Calculated properties

Q: What does DFT (PBEsol) give for MnNiF4 (Cmmm) (+2.25% biaxial strain in the (100) plane)?
A: The magnetic moment is 0.50 μB/atom.

Q: What does r2SCAN meta-GGA give for Co3Cs4F12Mn (C2/m, no. 12)?
A: The magnetic moment is 0.20 μB/atom.

In the lab, unstrained Fe2O3 (γ, defect spinel, Fd-3m) shows a saturation moment per atom of 0.5 μB.
Task: estimate the DFT (PBEsol) result for Fe2O3 (R-3c) (+2% biaxial strain in the (0001) plane).
Answer: magnetic moment 0.40 μB/atom

Q: What does DFT (PBE) give for Cr2MgO4 (Cmc2_1, no. 36) (+1% uniaxial strain along [001])?
A: The magnetic moment is 0.00 μB/atom.

Task: estimate the PBE+U result for Ca4Ni2O7 (Cmce, no. 64).
Answer: magnetic moment 0.15 μB/atom

Experiment gives NiPt (disordered, Fm-3m) a saturation moment per atom of 0.25 μB (disordered, vibrating sample magnetometer).
Q: What does DFT (PBE) give for CuAu-type NiPt?
A: The magnetic moment is 0.50 μB/atom.

Task: estimate the r2SCAN meta-GGA result for Co4Fe3Pt (I4/mmm, no. 139).
Answer: magnetic moment 1.99 μB/atom

Q: What does PBE+U give for Mg2NiO7Si2 (P-42_1m, no. 113)?
A: The magnetic moment is 0.00 μB/atom.

Task: estimate the DFT (PBE) result for CuO4W (P-1, no. 2) (+3% biaxial strain in the (010) plane) (remark: doubtful).
Answer: magnetic moment 0.17 μB/atom

Q: What does DFT-LDA give for Li3Ti2Zn3 (P4mm) (on the lattice of Li3Mn2Zn3)?
A: The magnetic moment is 0.00 μB/atom.

Q: What does DFT (PBE) give for Co3Ge2SiTi3 (P-62m, no. 189) (-1% biaxial strain in the (0001) plane)?
A: The magnetic moment is 0.04 μB/atom.

Q: What does r2SCAN meta-GGA give for CrN2Nb (P4/mmm, no. 123) (-1.5% uniaxial strain along [100])?
A: The magnetic moment is 0.63 μB/atom.